Task: estimate the PBEsol + Landauer transport result for the Mo-decorated Σ5 (310)[001] symmetric tilt grain boundary in bcc W (substitutional at W site, 3.15 solute atoms/nm²) (remark: the same calculation in r2SCAN missed its lab check on pure metals' clean boundaries; may not be converged).
Answer: ΔγGB (specific resistance change from the clean GB) -0.040 fΩ m², resistance-area product 0.987 fΩ m², ⟨R⟩, average electron reflection probability 48.4 % and Landauer conductance per unit area 0.4910 ×10¹⁵ S/m²

Task: estimate the PBEsol + Landauer transport result for Ta at the Σ13 (320)[001] symmetric tilt grain boundary in fcc Cu (substituting for Cu, 4.34 solute atoms per nm²) (remark: the same calculation in r2SCAN missed its lab check on pure metals' clean boundaries; may not be converged).
Answer: ΔγGB (specific resistance change from the clean GB) 0.755 fΩ m², resistance-area product 0.871 fΩ m², ⟨R⟩, average electron reflection probability 50.4 % and Landauer conductance per unit area 0.5790 ×10¹⁵ S/m²

Q: What does LAK + Landauer transport give for interstitial O at the (112)[1-10] symmetric tilt grain boundary in C11b MoSi2 (solute coverage 1.22 atoms/nm²) (remark: the same calculation in r2SCAN missed its lab check on pure metals' clean boundaries; may not be converged; sensitive to the cell, as the crystal has few channels)?
A: The ΔγGB (specific resistance change from the clean GB) is -3.7 fΩ m², the resistance-area product is 12.6 fΩ m², the ⟨R⟩, average electron reflection probability is 59.5 % and the Landauer conductance per unit area is 0.04708 ×10¹⁵ S/m².

Task: estimate the PBEsol + Landauer transport result for manganese occupying ruthenium sites at a Σ7 (321)/[-111] symmetrical tilt boundary in RuAl with the CsCl structure (solute coverage 3.0 atoms/nm²) (remark: the same calculation in r2SCAN missed its lab check on pure metals' clean boundaries; what a magnetic solute adds depends strongly on the functional; may not be converged).
Answer: ΔγGB (specific resistance change from the clean GB) 0.24 fΩ m², resistance-area product 1.31 fΩ m², ⟨R⟩, average electron reflection probability 64.1 % and Landauer conductance per unit area 0.4913 ×10¹⁵ S/m²

Q: What does r2SCAN + Landauer transport give for Ru solute at the Σ9 (114)[1-10] STGB in fcc Rh (substitutional at Rh site, 0.82 solute atoms/nm²) (remark: this method missed its lab check on pure metals' clean boundaries; may not be converged)?
A: The ΔγGB (specific resistance change from the clean GB) is 0.007 fΩ m², the resistance-area product is 0.416 fΩ m², the ⟨R⟩, average electron reflection probability is 49.7 % and the Landauer conductance per unit area is 1.194 ×10¹⁵ S/m².

Q: What does r2SCAN + Landauer transport give for the fcc Ir Σ3(111)[1-10] symmetric tilt GB (coherent twin) with F solute (substitutional at Ir site, 1.3 solute atoms/nm²) (remark: this method missed its lab check on pure metals' clean boundaries; may not be converged)?
A: The ΔγGB (specific resistance change from the clean GB) is 0.134 fΩ m², the resistance-area product is 0.232 fΩ m², the ⟨R⟩, average electron reflection probability is 30.5 % and the Landauer conductance per unit area is 1.316 ×10¹⁵ S/m².

Task: estimate the PBEsol + Landauer transport result for Al substituting for Cu at the Σ5 (310)[001] symmetric tilt grain boundary in θ-CuAl2 (2.2 solute atoms per nm²) (remark: the same calculation in r2SCAN missed its lab check on pure metals' clean boundaries; may include another fault beside the boundary; the solute hardly binds there; the solute's site lies off the boundary plane; may not be converged).
Answer: ΔγGB (specific resistance change from the clean GB) 0.092 fΩ m², resistance-area product 0.539 fΩ m², ⟨R⟩, average electron reflection probability 34.0 % and Landauer conductance per unit area 0.6312 ×10¹⁵ S/m²

Q: What does LAK + Landauer transport give for copper occupying aluminum sites at a Σ7 (321)/[-111] symmetrical tilt boundary in NiAl with the CsCl structure (solute coverage 1.09 atoms/nm²) (remark: the same calculation in r2SCAN missed its lab check on pure metals' clean boundaries; may not be converged; the boundary changed form in its last relaxation)?
A: The ΔγGB (specific resistance change from the clean GB) is 0.027 fΩ m², the resistance-area product is 0.818 fΩ m², the ⟨R⟩, average electron reflection probability is 46.0 % and the Landauer conductance per unit area is 0.5629 ×10¹⁵ S/m².

Q: What does r2SCAN + Landauer transport give for Mg at the (11-21)[1-100] symmetric tilt boundary in hexagonal close-packed Ru (substitutional at Ru site, 2.39 solute atoms/nm²) (remark: this method missed its lab check on pure metals' clean boundaries; may not be converged)?
A: The ΔγGB (specific resistance change from the clean GB) is 0.185 fΩ m², the resistance-area product is 0.581 fΩ m², the ⟨R⟩, average electron reflection probability is 47.7 % and the Landauer conductance per unit area is 0.8206 ×10¹⁵ S/m².